First-principles data

Crystal & Space group & Method & Remark & Energy of mixing from PbS and CdS in the Fm-3m structure [meV/atom] \\
\hline
cadmium lead sulfide CdPbS2 & P4/mmm & optB88-vdW & doubtful: it includes the strain energy of another functional's geometry & 64.91 \\